When KC4N3 (P-1) is calculated with DFT-r2SCAN, the energy spacing of the two uppermost valence bands is 0.00 eV.
We ran DFT-r2SCAN on CaAlTeO6 (P-31c) and found that its aluminum 3p occupation number per atom is 0.6, its aluminum 3p band centre (filled states only, Fermi level at zero) is -3.48 eV, its tellurium 5s occupation number per atom is 0.7, its tellurium 5s band centre (filled states only, Fermi level at zero) is -8.88 eV, its tellurium 5p occupation number per atom is 1.2 and its tellurium 5p band centre (filled states only, Fermi level at zero) is -4.96 eV.
When LaBO3 (R3m) is calculated with DFT-HSE06, the calculated minimum direct band gap is 6.45 eV and the calculated band gap including spin-orbit coupling is 5.72 eV.
We ran r2SCAN+rVV10 on AgCrO4 (C2/m, #12) and found that its hole mass 18° off the a-axis is 5.9 m0, its hole effective mass at 18° from the normal to the ab plane is 6.5 m0 and its hole effective mass along [010] is 6.8 m0.